Computed values

1. amorphous HfO2/crystalline Hf3TaN4 interface, with 7 O/nm² at the interface: r2SCAN (remark: a learned potential made the glass) electrode work function (WF) after interface cleavage 5.312 eV
2. amorphous ZrO2/crystalline Hf3MoN4 interface: r2SCAN (remark: a learned potential made the glass) electrode work function (WF) after interface cleavage 2.836 eV, ideal work of separation with unrelaxed surfaces 3.314 J m-2
3. amorphous Al2O3/largely disordered BeIr interface, with 4.5 O/nm² at the interface: r2SCAN (remark: a learned potential made the glass) electrode work function (WF) after interface cleavage 4.958 eV
4. amorphous HfO2/NiPd interface: r2SCAN (remark: a learned potential made the glass) electrode work function (WF) after interface cleavage 4.602 eV, ideal work of separation with unrelaxed surfaces 1.593 J m-2